Simulation summary

monoclinic HfO2, As_O center, on the O site with 3 Hf neighbours at a mean 2.08 Å, net spin 1 μB at charge +2 and 0 μB at charge +1, in a metastable form at charge +1 by HSE06 (remark: it has rearranged away from the named sites; one charge is never the lowest (negative U); the host also self-traps holes; such values missed their lab check) → emission linewidth at 0 K for hole capture by the +1 charge state 0.49 eV